DFT results

Task: estimate the HSE12s result for an Y3Sb2S(11-20) slab [P-3m1] (t_film = 12.5 Å).
Answer: calculated band gap 0.00 eV

Task: estimate the r2SCAN meta-GGA result for HfZrNi2Au [Cmmm].
Answer: formation energy -0.59 eV/atom

Task: estimate the r²SCAN+SOC result for Ca2PdAu [Fm-3m].
Answer: density of states within about 0.2 eV of the Fermi level 0.494 states/eV per atom and mean Fermi velocity 6.230 10⁵ m/s

Task: estimate the r²SCAN+SOC result for Te substituting for S in Y5Se5S2 [C2/m] (1 in 6) (remark: doubtful: it includes the strain energy of another functional's geometry).
Answer: substitution energy 1.70 eV

Task: estimate the r2SCAN meta-GGA result for a CuFe2S3(010) slab [Pnma] (t_film = 4.8 Å).
Answer: calculated band gap 0.00 eV

Task: estimate the r²SCAN+rVV10 result for Cu10In5B5As2S18 [P1] (two dopants in close proximity).
Answer: interaction energy of the pair (negative for attraction) -0.086 eV

Task: estimate the r²SCAN+D3(BJ) result for Mg_Si (site 3 of 3) in 6H-SiC [P6_3mc] (1 in every 24 substituted).
Answer: calculated widest gap near the Fermi level 0.813 eV and calculated gap between filled and empty levels 0.172 eV
Measurements on undoped SiC (6H, P63mc) find a band gap of 3.0 eV (298 K).

Q: What does HSE06 hybrid DFT give for a Ga2SeTe2(010) slab [Cc] (t_film = 10.5 Å)?
A: The ionization potential is 5.60 eV.

Q: What does DFT-LDA give for an YNbN2(11-20) slab [P6_3/mmc] (t_film = 6.3 Å)?
A: The work function is 2.57 eV.

Q: What does r2SCAN meta-GGA give for KTlTe2 [I4/mcm]?
A: The volume is 35.7 Å³/atom.

Q: What does HSE06 hybrid DFT give for a (0001)-oriented slab of Ge3N4 (≈8 Å thick, N → P substitution at the outermost N sites)?
A: The calculated band gap is 2.15 eV.

Q: What does PET-OMat-S (machine-learned potential) give for Sr2Pd6Sn [C2/m]?
A: The formation energy is -0.58 eV/atom.

Task: estimate the v2-sregTM result for a freestanding sheet of Bi3Te4 [R-3m] (2-layer).
Answer: work function 4.38 eV

Task: estimate the OFR2 result for As substituting for S (next to 4 Bi) in SrBi2S4 [Cmcm] (12.5% As).
Answer: net spin moment of the cell 1 μB and largest spin moment on one atom 0.349 μB

Q: What does HSE06 hybrid DFT give for F_S in a sheet of In2TeS (1 in every 9 substituted)?
A: The calculated widest gap near the Fermi level is 1.001 eV, the net spin moment of the cell is 1 μB and the largest spin moment on one atom is 0.038 μB.

Q: What does HSE06 hybrid DFT give for Ti2Ni2Cu2InAl [P-4m2]?
A: The density of states within about 0.4 eV of the Fermi level is 0.355 states/eV per atom.

Task: estimate the r2SCAN meta-GGA result for a CsHS(101) slab [I4/m] (t_film = 6.0 Å).
Answer: surface energy 0.18 J/m2

Task: estimate the optB86b-vdW result for a CaLaSi2(001) slab [Cmcm] (t_film = 16.4 Å).
Answer: work function 3.85 eV

Task: estimate the DFT (PBEsol) result for Se_Br (2-fold site) in RbLaTl2Br6 [R3] (doped with 8.33% selenium).
Answer: net spin moment of the cell 1 μB and largest spin moment on one atom 0.261 μB

Task: estimate the r²SCAN+D3(BJ) result for Te_S (site 6 of 6) in TaWS3Se [Pm] (1 in every 12 substituted).
Answer: lattice constant a 5.725 Å, lattice constant b 3.301 Å, lattice constant c 12.61 Å, mean distance from the doped site to its 3 nearest neighbours 2.755 Å and change in volume per atom 2.907 %

Q: What does r2SCAN meta-GGA give for Au substituting for Cu (next to 12 Cu) in AgCu4 [I4/mmm] (1 in 20)?
A: The lattice constant a is 2.683 Å, the lattice constant c is 17.95 Å, the mean distance from the doped site to its 12 nearest neighbours is 2.637 Å and the change in volume per atom is 2.070 %.

Task: estimate the r2SCAN meta-GGA result for Pt2OCl2 [I4_1/amd] (remark: doubtful).
Answer: formation energy -0.44 eV/atom

Q: What does HSE06 hybrid DFT give for neutral Vac_Zr (next to 3 N) in Zr4Sn2CN [P-3m1] (32-atom supercell, elemental reference states) (remark: doubtful: it includes the strain energy of another functional's geometry)?
A: The formation energy is 2.70 eV.

Q: What does DFT-LDA give for Cl_S in TlCuS [P4/nmm] (1 in every 8 substituted) (remark: doubtful: it includes the strain energy of another functional's geometry)?
A: The substitution energy is -0.21 eV.

Q: What does OFR2 give for neutral Ti_Zr in Sr2ZrTiO6 [C2/m] (40-atom supercell, elemental reference states) (remark: doubtful: it includes the strain energy of another functional's geometry)?
A: The formation energy is 0.78 eV.

Q: What does revTPSS give for Sc_Ta (site 2 of 4) in Ta8RuAlC6 [P-6m2] (doped with 12.5% scandium)?
A: The density of states within about 0.4 eV of the Fermi level is 0.372 states/eV per atom.

Q: What does HSE06 hybrid DFT give for the (010) surface of Ga2AsSb [Pmn21] (16.7 Å film)?
A: The calculated band gap is 0.95 eV.
When bulk GaAs0.5Sb0.5 (alloy, F-43m) is measured, the band gap is 0.81 eV.

Task: estimate the HISS result for the (001) surface of Hf2TiO6 [P42/mnm] (18.7 Å film).
Answer: electron affinity 1.41 eV

Task: estimate the TM result for Cd_Mg (site 3 of 3) in Mg5In6Ga [Immm] (doped with 20% cadmium).
Answer: density of states within about 0.4 eV of the Fermi level 0.398 states/eV per atom

Q: What does r2SCAN meta-GGA give for YIn5O9 [Cm]?
A: The density is 7.101 g/cm³, the mean distance to the nearest neighbour is 2.144 Å, the lattice constant a is 13.69 Å, the lattice constant b is 3.351 Å, the lattice constant c is 8.407 Å and the β of the conventional cell is 101.9 °.

Q: What does r2SCAN meta-GGA give for neutral Vac_In in CoIn2O4 [Fd-3m] (28-atom supercell, elemental reference states)?
A: The formation energy is 4.72 eV.

Q: What does HSE06 hybrid DFT give for a neutral P vacancy in Pd8Zn2P [P4/mmm] (44-atom cell)?
A: The density of states within about 0.4 eV of the Fermi level is 0.503 states/eV per atom.